First-principles data

At the RPBE level, an ordered alloy with Ge substituting for 1 of 32 Si atoms in silicon in #227 (neutral Si$_{31}$Ge supercell, space group I-43m, (111)[11-2] shear, all other stress components relaxed) shows a Cauchy shear stress at 1.4% shear strain of 0.75 GPa, a Cauchy shear stress at 3.5% shear strain of 1.82 GPa, a Cauchy shear stress at 7% shear strain of 3.46 GPa, a Cauchy shear stress at 10.5% shear strain of 4.83 GPa, a Cauchy shear stress at 14% shear strain of 5.89 GPa and a Cauchy shear stress at 17.5% shear strain of 6.66 GPa.